{"formula": "Mo((CH3)3CN) on the Si-terminated Mo3Si(110) surface", "xc": "rev-vdW-DF2", "nearest surface Si distance from adsorbate Mo [Å]": 2.48, "shortest Mo(adsorbate)–Mo(surface) bond length [Å]": 2.53, "nearest surface Si distance from adsorbate N [Å]": 1.79, "nearest surface Mo distance from adsorbate N [Å]": 2.37, "maximum C-C bond length within the adsorbate [Å]": 1.54, "Mo–C bond length in the adsorbate [Å]": 2.62}
{"formula": "Si-terminated MoSi2(10-11) slab (hexagonal bulk structure) with MoOCl2 adsorbed", "xc": "rev-vdW-DF2", "nearest surface Si distance from adsorbate Mo [Å]": 2.41, "shortest Mo(adsorbate)–Mo(surface) bond length [Å]": 2.56, "nearest surface Si distance from adsorbate Cl [Å]": 2.28, "nearest surface Si distance from adsorbate O [Å]": 1.72, "nearest surface Mo distance from adsorbate O [Å]": 2.15, "d_max(Mo-Cl) within the adsorbate [Å]": 2.60}